Simulation summary

P1 Ta1 [I4_1md, #109] (under uniaxial strain of -2.4% in the [001] direction) was studied in PBEsol, where its energy relative to the unstrained cell equals 6.799 meV/atom and its uniaxial stress, positive in tension equals -5.886 GPa.

ordered In0.8Ga0.2P0.4Sb0.6 [R3m, #160] ((0001) plane strained biaxially by +0.8%) was studied in PET-OMat-S (machine-learned potential), where its energy relative to the unstrained cell equals 1.085 meV/atom and its mean in-plane stress, positive in tension equals 0.689 GPa.

Within PBEsol, Al1 Ga1 N3 Sc1 [P3m1, #156] ((0001) plane strained biaxially by +1.5%) is found to have an energy relative to the unstrained cell of 7.044 meV/atom and a mean in-plane stress, positive in tension of 7.997 GPa.

ordered TlGaSe1.5Te0.5 [R3m, #160] ((0001) plane strained biaxially by +2.4%) was studied in r2SCAN+D3(BJ)-ATM, where its energy relative to the unstrained cell equals 8.049 meV/atom and its mean in-plane stress, positive in tension equals 1.763 GPa.

Within SevenNet-l3i5 (machine-learned potential), D03 Fe3Ga [Fm-3m] (+2.25% shear strain between [001] and [110]) is found to have an energy relative to the unstrained cell of 1.630 meV/atom and a shear stress of 1.962 GPa.

ordered Cd0.2Hg0.8Se0.6Te0.4 [Imm2, #44] (biaxially strained by +1.6% in the (001) plane, cell otherwise fixed) was studied in PET-OMat-S (machine-learned potential), where its energy relative to the unstrained cell equals 4.065 meV/atom and its mean in-plane stress, positive in tension equals 1.203 GPa.

Ga1 In1 S3 [Cmc2_1, #36] ((010) plane strained biaxially by -1.5%) was studied in PET-OMat-S+D3(BJ) (machine-learned potential), where its energy relative to the unstrained cell equals 3.989 meV/atom and its mean in-plane stress, positive in tension equals -1.947 GPa.

ordered Sc0.75Ga0.25N [Pmmm, #47] ((010) plane strained biaxially by +1.6%) was studied in r2SCAN, where its energy relative to the unstrained cell equals 6.866 meV/atom and its mean in-plane stress, positive in tension equals 6.226 GPa.

ordered Mg0.5Cd0.5S [R3m, #160] ((0001) plane strained biaxially by +0.75%) was studied in LDA, where its energy relative to the unstrained cell equals 0.753 meV/atom and its mean in-plane stress, positive in tension equals 0.803 GPa.

ordered In0.25Ga0.75Se0.875S0.125 [P3m1, #156] (biaxially strained by +1% in the (0001) plane, cell otherwise fixed) was studied in r2SCAN+D3(BJ), where its energy relative to the unstrained cell equals 1.857 meV/atom and its mean in-plane stress, positive in tension equals 1.148 GPa.

Within rVV10, S4 Te1 Zr1 [P2/m, #10] (sheared by +1.8% between the [100] and [010] axes) is found to have an energy relative to the unstrained cell of 0.245 meV/atom and a shear stress of 0.180 GPa.

Within MEAM (force field), L12 Fe3Pt ((110) plane strained biaxially by -2.4%) is found to have an energy relative to the unstrained cell of 14.16 meV/atom and a mean in-plane stress, positive in tension of -7.515 GPa.

Within r2SCAN, ordered Mg0.4Cd0.4Hg0.2Te [R3m, #160] ((0001) plane strained biaxially by -3.6%) is found to have an energy relative to the unstrained cell of 20.70 meV/atom and a mean in-plane stress, positive in tension of -2.720 GPa.

AlSb [F-43m] (-3.6% biaxial strain in the (001) plane, other dimensions held) was studied in rSCAN, where its energy relative to the unstrained cell equals 32.92 meV/atom and its mean in-plane stress, positive in tension equals -5.333 GPa.

Within r2SCAN, wurtzite ZnS (uniaxial ε_[11-20] = +2.4%, ε_⊥ = 0) is found to have an energy relative to the unstrained cell of 4.151 meV/atom and a uniaxial stress, positive in tension of 2.969 GPa.

MnTe [Cmc21] (+2.4% biaxial strain in the (100) plane, other dimensions held) was studied in SevenNet-0+D3(BJ) (machine-learned potential) (remark: doubtful), where its energy relative to the unstrained cell equals 10.75 meV/atom and its mean in-plane stress, positive in tension equals 2.107 GPa.

Within r2SCAN, As1 B3 P1 Sb1 [P3m1, #156] ((0001) plane strained biaxially by -2.25%) is found to have an energy relative to the unstrained cell of 16.80 meV/atom and a mean in-plane stress, positive in tension of -8.550 GPa.

RuAl2 [Fddd] (+0.75% uniaxial strain along [010]) was studied in r2SCAN, where its energy relative to the unstrained cell equals 0.753 meV/atom and its uniaxial stress, positive in tension equals 2.317 GPa.

ordered ZnS0.5Se0.5 [P3m1, #156] (under uniaxial strain of +2.25% in the [0001] direction) was studied in MACE-MPA-0 (machine-learned potential), where its energy relative to the unstrained cell equals 3.678 meV/atom and its uniaxial stress, positive in tension equals 2.372 GPa.

Within SevenNet-l3i5+D3(BJ) (machine-learned potential), rhombohedral Bi2Te3 [R-3m, #166] (under uniaxial strain of -1.5% in the [11-20] direction) is found to have an energy relative to the unstrained cell of 0.782 meV/atom and a uniaxial stress, positive in tension of -0.502 GPa.

rutile GeO2 [P42/mnm] (+1.5% shear strain between [001] and [110]) was studied in vdW-DF-C09, where its energy relative to the unstrained cell equals 0.912 meV/atom and its shear stress equals 1.973 GPa.

HfZr2Ru3 [P4/mmm] (-4.5% uniaxial strain along [001]) was studied in MACE-MPA-0 (machine-learned potential), where its energy relative to the unstrained cell equals 34.00 meV/atom and its uniaxial stress, positive in tension equals -14.41 GPa.

Within r2SCAN+rVV10, Fe1 O4 Ta1 [I-4m2, #119] ((001) plane strained biaxially by -1.2%) is found to have an energy relative to the unstrained cell of 3.602 meV/atom and a mean in-plane stress, positive in tension of -3.914 GPa.

Within r2SCAN, ordered In0.75Al0.25As [R3m, #160] (under uniaxial strain of +1.6% in the [11-20] direction) is found to have an energy relative to the unstrained cell of 1.787 meV/atom and a uniaxial stress, positive in tension of 1.316 GPa.

O3-type NaCoO2 ((0001) plane strained biaxially by +1%) was studied in r2SCAN, where its energy relative to the unstrained cell equals 2.189 meV/atom and its mean in-plane stress, positive in tension equals 3.877 GPa.

Ag1 F6 Ge1 Tl1 [P312, #149] ((0001) plane strained biaxially by -3%) was studied in PBEsol, where its energy relative to the unstrained cell equals 6.851 meV/atom and its mean in-plane stress, positive in tension equals -2.017 GPa.

Ga1 Nb1 O4 [I-4, #82] (uniaxial ε_[110] = +2%, ε_⊥ = 0) was studied in WC (remark: doubtful: the cell's symmetry or starting geometry may have kept it from a lower structure), where its energy relative to the unstrained cell equals 13.43 meV/atom and its uniaxial stress, positive in tension equals -3.719 GPa.

M'-YTaO4 ((100) plane strained biaxially by +1%) was studied in r2SCAN, where its energy relative to the unstrained cell equals 2.093 meV/atom and its mean in-plane stress, positive in tension equals 2.690 GPa.

I5 Li1 Sn2 [C2, #5] (under uniaxial strain of +1% in the [100] direction) was studied in AM05, where its energy relative to the unstrained cell equals 0.137 meV/atom and its uniaxial stress, positive in tension equals 0.117 GPa.

CV2 [P-3m1] (+1.8% shear strain between [0001] and [1-100]) was studied in MACE-MPA-0 (machine-learned potential), where its energy relative to the unstrained cell equals 0.607 meV/atom and its shear stress equals 0.967 GPa.

ordered CaS0.5Se0.5 [R-3m, #166] (under uniaxial strain of +0.75% in the [0001] direction) was studied in PBEsol, where its energy relative to the unstrained cell equals 0.314 meV/atom and its uniaxial stress, positive in tension equals 0.586 GPa.

Within r2SCAN, ordered Mg0.8Zn0.2O [Immm, #71] ((010) plane strained biaxially by -1%) is found to have an energy relative to the unstrained cell of 2.185 meV/atom and a mean in-plane stress, positive in tension of -3.605 GPa.